At the r2SCAN+rVV10 level, the reaction Si-Si + HBr → Si-Br + H-Si of one molecule with one Si-Si bond in SiOₓ (amorphous, x = 1.75, cell formula Si₄₀O₇₀) (at one 2.32 Å bond picked for a low transition state, with the attacked Si bonded to 3 O and 1 Si, and the leaving Si to 3 O and 1 Si at angles of 104°, 114° and 115° to the bond, with the molecule beside it, before it reacts) (remark: the glass is a bond-switching model) shows a distance from the attacked Si to the leaving Si of 2.31 Å, a distance from the attacked Si to the molecule's Br of 3.67 Å, a distance from the molecule's Br to the transferred H of 1.43 Å and a distance from the leaving Si to the transferred H of 4.86 Å.